{"formula": "wurtzite gallium nitride", "case": "Ru_Ga, charge 0, spin 1/2, about Cs symmetry, nucleus: Ga with 4 N at 1.91 to 1.95 Å, 3.25 Å from the atom with the most spin, mean of 2 alike", "xc": "DFT-HSE06", "remark": "the isotropic part lacks core polarization", "Fermi contact term for ⁶⁹Ga [MHz]": 22.1, "axial hyperfine coupling constant b of ⁶⁹Ga (with A∥ = a + 2b) [MHz]": 2.90}
{"formula": "beta-gallium(III) oxide", "case": "Ag_Ga, charge -1, spin 1/2, on the Ga site with 6 O at a mean 2.00 Å, about C1 symmetry, nucleus: Ga with 6 O at 1.90 to 2.09 Å, 3.08 Å from the atom with the most spin", "xc": "DD-PBE0 on HSE06 geometries", "remark": "the isotropic part lacks core polarization", "Fermi contact term for ⁶⁹Ga [MHz]": -14.1, "axial hyperfine coupling constant b of ⁶⁹Ga (with A∥ = a + 2b) [MHz]": 0.34}